Simulation summary

Q: What does DFT (r2SCAN) give for Y2Pd9Zn in P4/mmm?
A: The ε′(633 nm) is 8.2 and the imaginary part of the dielectric constant at a wavelength of 633 nm is 17.

Task: estimate the DFT (r2SCAN) result for Ta5Cu in #12.
Answer: ε′(633 nm) -8.3 and imaginary part of the dielectric constant at a wavelength of 633 nm 27

Task: estimate the DFT (r2SCAN) result for Rh5PdAl6 in #71.
Answer: ε′(633 nm) -1.9 and imaginary part of the dielectric constant at a wavelength of 633 nm 12

Task: estimate the r²SCAN+rVV10 result for Ba2Ag4GeBi3 in #115.
Answer: ε′(633 nm) 5.0 and imaginary part of the dielectric constant at a wavelength of 633 nm 11